formula, space group, case, functional, result
PbCdTe2, R-3m, +0.75% biaxial strain in the (0001) plane, PBEsol, "energy relative to the unstrained cell 0.545 meV/atom; mean in-plane stress, positive in tension 0.467 GPa"
Sr2TiFeO6, Fm-3m, +3% uniaxial strain along [110], PET-OMat-S (machine-learned potential), "energy relative to the unstrained cell 6.705 meV/atom; uniaxial stress, positive in tension 5.997 GPa"